Task: estimate the r2SCAN result for Hf2Zr4Nb2CN7 [C2/m] (close pair).
Answer: shortest distance between the two C atoms 3.161 Å